formula, space group, case, theory, remark, result
orthorhombic BaPbZr2O6, Pmm2, "aluminum substitutional on lead (Al_{Pb}), 1 out of 4", DFT-PBEsol, doubtful, total spin magnetic moment of the cell 0.105 Bohr magnetons; maximum local spin moment 0.014 Bohr magnetons
trigonal PbSiC2, P3m1, "neutral silicon vacancy (V_{Si}) (site 2 of 3), 36-atom host supercell", DFT-PBEsol, "doubtful: the moment doesn't fit the electron count, so bands are partly filled on this k-mesh", total spin magnetic moment of the cell 0.748 Bohr magnetons; maximum local spin moment 0.042 Bohr magnetons
monoclinic Al4SbPAs2, Pm, "neutral phosphorus vacancy (V_{P}), 32-atom host supercell", LAK, -, total spin magnetic moment of the cell 1 Bohr magnetons; maximum local spin moment 0.105 Bohr magnetons
demicheleite-(I) (BiSI), Pnma, "neutral Bi vacancy, 24-atom cell", PBEsol+D3(BJ), doubtful: it relaxed to a cell whose proportions differ from the given one's by over 8%, total spin magnetic moment of the cell 0.850 Bohr magnetons; maximum local spin moment 0.223 Bohr magnetons
ScInO3, R-3, "neutral Sc vacancy, 40-atom cell", DFT-PBEsol, -, total spin magnetic moment of the cell 3 Bohr magnetons; maximum local spin moment 0.409 Bohr magnetons
Sn3Si4Ge7, I-4m2, "neutral Sn vacancy (site 2 of 2), 28-atom cell", DFT (r2SCAN), doubtful, total spin magnetic moment of the cell 0.482 Bohr magnetons; maximum local spin moment 0.038 Bohr magnetons
Cs2ClBr, P4/mmm, "neutral Cl interstitial, under +1.2% of biaxial strain in the (001) plane, 32-atom cell", DFT-PBE, -, total spin magnetic moment of the cell 1 Bohr magnetons; maximum local spin moment 0.375 Bohr magnetons
ScGa3Al2N6, Cm, "neutral Al vacancy (site 1 of 2), 36-atom cell", DFT-PBEsol, -, total spin magnetic moment of the cell 3.001 Bohr magnetons; maximum local spin moment 0.486 Bohr magnetons
K2S, Fm-3m, "As substituting for S, 1 in 8", DFT (r2SCAN), -, total spin magnetic moment of the cell 1 Bohr magnetons; maximum local spin moment 0.349 Bohr magnetons
rhombohedral TiVO3, R3c, "neutral titanium-on-vanadium antisite (Ti_{V}), 40-atom host supercell", DFT (LDA), -, total spin magnetic moment of the cell 1 Bohr magnetons; maximum local spin moment 1.101 Bohr magnetons
monoclinic InAlPAs, Pm, "tin substitutional on arsenic (Sn_{As}) (site 2 of 3), 1 out of 6", DFT (r2SCAN), "doubtful: the moment doesn't fit the electron count, so bands are partly filled on this k-mesh", total spin magnetic moment of the cell 0.778 Bohr magnetons; maximum local spin moment 0.172 Bohr magnetons
orthorhombic Cd2ZnSeSTe, Pmm2, "antimony substitutional on sulfur (Sb_{S}) (next to 2 Cd and 2 Zn), 1 out of 4", DFT-PBE, "doubtful: the moment doesn't fit the electron count, so bands are partly filled on this k-mesh", total spin magnetic moment of the cell 0.778 Bohr magnetons; maximum local spin moment 0.149 Bohr magnetons
SnGe2SiO8, Imm2, "B substituting for Ge (site 2 of 2), 25% B", HSE03, doubtful, total spin magnetic moment of the cell 0.999 Bohr magnetons
anatase HfO2, I41/amd, "Sc substituting for Hf, 1 in 10", revPBE, -, total spin magnetic moment of the cell 1 Bohr magnetons; maximum local spin moment 0.080 Bohr magnetons
willemite-II Si3N4, I-43d, "neutral Si vacancy, 28-atom cell", DFT (r2SCAN), -, total spin magnetic moment of the cell 4 Bohr magnetons; maximum local spin moment 0.510 Bohr magnetons
monoclinic ZnSnO2, Pm, "nitrogen substitutional on oxygen (N_{O}) (3-fold site), with 12.5% nitrogen", DFT-PBE, "doubtful: the moment doesn't fit the electron count, so bands are partly filled on this k-mesh", total spin magnetic moment of the cell 0.797 Bohr magnetons; maximum local spin moment 0.140 Bohr magnetons
trigonal InGaPAs, P3m1, "neutral indium vacancy (V_{In}) (next to 4 As), 32-atom host supercell", hybrid DFT (HSE06), doubtful, total spin magnetic moment of the cell 0.500 Bohr magnetons; maximum local spin moment 0.062 Bohr magnetons
monoclinic WMoS3Se, Cm, "neutral molybdenum vacancy (V_{Mo}), 36-atom host supercell", DFT-PBE, -, total spin magnetic moment of the cell 0.000 Bohr magnetons; maximum local spin moment 0.000 Bohr magnetons
monoclinic HfTi2VO8, P2/m, "neutral lithium interstitial (Li_{i}), 24-atom host supercell", WC, -, total spin magnetic moment of the cell 3 Bohr magnetons; maximum local spin moment 1.339 Bohr magnetons
TiO2-II, Pbcn, "nitrogen substitutional on oxygen (N_{O}), 1 out of 16", r²SCAN+rVV10, -, total spin magnetic moment of the cell 1 Bohr magnetons; maximum local spin moment 0.622 Bohr magnetons
tetragonal CoRh2O4, I41/amd, "indium substitutional on cobalt (In_{Co}), 1 out of 4", DFT-PBEsol, "doubtful: the moment doesn't fit the electron count, so bands are partly filled on this k-mesh", total spin magnetic moment of the cell 2.314 Bohr magnetons; maximum local spin moment 2.284 Bohr magnetons
SnSe2, I-42d, "As substituting for Se, 1 in 20", DFT (r2SCAN), -, total spin magnetic moment of the cell 1 Bohr magnetons; maximum local spin moment 0.437 Bohr magnetons
CdI2, -, "Tl substituting for Cd in a sheet, 1 in 12", DFT-PBE, -, total spin magnetic moment of the cell 1 Bohr magnetons; maximum local spin moment 0.209 Bohr magnetons
monoclinic NaOH, -, "strontium substitutional on sodium (Sr_{Na}), 1 out of 16", DFT (r2SCAN), doubtful, total spin magnetic moment of the cell 0.111 Bohr magnetons; maximum local spin moment 0.002 Bohr magnetons
hexagonal LiCNS, P63mc, "oxygen substitutional on nitrogen (O_{N}), with 25% oxygen", PBE+D3(BJ), -, total spin magnetic moment of the cell 1 Bohr magnetons; maximum local spin moment 0.299 Bohr magnetons
Cd4Se3S, P-43m, "neutral Cd vacancy, 32-atom cell", PBE+rVV10L, "doubtful: the moment doesn't fit the electron count, so bands are partly filled on this k-mesh", total spin magnetic moment of the cell 0.768 Bohr magnetons; maximum local spin moment 0.072 Bohr magnetons
orthorhombic K2MnTe2, Ibam, "antimony substitutional on tellurium (Sb_{Te}), with 12.5% antimony", revPBE, -, total spin magnetic moment of the cell 19 Bohr magnetons; maximum local spin moment 4.534 Bohr magnetons
GeSi2N4, Pm, "C substituting for N (site 4 of 8), 6.25% C", DFT-PBEsol, -, total spin magnetic moment of the cell 1 Bohr magnetons; maximum local spin moment 0.370 Bohr magnetons
LuScSi2O7, C2, "neutral H interstitial, 33-atom cell", DFT-PBEsol, doubtful, total spin magnetic moment of the cell 0.926 Bohr magnetons
GaAlO3, R-3, "Hg substituting for Ga, 1 in 8", DFT-PBE, -, total spin magnetic moment of the cell 1 Bohr magnetons; maximum local spin moment 0.136 Bohr magnetons
tetragonal Pb2ZrGeO6, I4mm, "nitrogen substitutional on oxygen (N_{O}) (site 3 of 3), with 16.7% nitrogen", DFT-PBEsol, "doubtful: the moment doesn't fit the electron count, so bands are partly filled on this k-mesh", total spin magnetic moment of the cell 0.667 Bohr magnetons; maximum local spin moment 0.196 Bohr magnetons
tetragonal CsKHCl, P4mm, "neutral hydrogen vacancy (V_{H}), 32-atom host supercell", DFT (r2SCAN), -, total spin magnetic moment of the cell 0.995 Bohr magnetons; maximum local spin moment 0.018 Bohr magnetons